| Compound | Symmetry | System | Method | Remark | Result |
|---|---|---|---|---|---|
| WRh2Cu | I4/mmm | - | RPA@r2SCAN | - | formation energy per atom -0.14 eV/atom |
| SnPt2Co2U | Imm2 | (1,1) superlattice | LDA | - | net magnetization 0.06 μ_B/atom |
| Pt3RuZn | P2/c | (2,2) superlattice | GGA-PBEsol | - | V/N 14.5 Å^3/atom |
| Ru3Ir3Nb2 | P-6m2 | (1,1) superlattice | WC | - | electronic DOS in a window of about ±0.4 eV centered on the Fermi energy 1.012 states/eV per atom |
| GaAlTiCd | Pmmm | (1,1) superlattice | MACE-MPA-0 (machine-learned potential) | - | bulk modulus B_0 99 GPa |
| TaLuS4 | P2/m | - | vdW-DF-cx | doubtful: it includes the strain energy of another functional's geometry | formation energy per atom -1.56 eV/atom |
| Co2Fe3Mn3 | Pmm2 | (1,1) superlattice | HSE | - | calculated E_g 0.00 eV |
| Ni2TiSiGe | I4mm | (1,1) superlattice | r²SCAN | - | formation energy per atom -0.52 eV/atom |
| InTiCu6 | Pmm2 | (1,1) superlattice | r²SCAN | - | electronic DOS in a window of about ±0.4 eV centered on the Fermi energy 0.478 states/eV per atom |
| Hf2AuIn | I4/mmm | - | SOGGA | - | V/N 19.3 Å^3/atom |
| ordered MgAgAs0.5P0.5 | P4/nmm | (4,4) superlattice | GGA-PBEsol | - | formation energy per atom -0.30 eV/atom |
| ordered FeCo2Al0.5Ga0.5 | P4/mmm | (1,1) superlattice | r²SCAN | - | net magnetization 1.26 μ_B/atom |